## BaNiF6 (R-3m)
r²SCAN+U results
elastic constant (C11): 94.4 GPa
elastic constant (C12): 35.7 GPa
elastic constant (C13): 28.4 GPa
elastic constant (C33): 92.1 GPa
elastic constant (C44): 13.1 GPa
elastic constant (C14): -5.8 GPa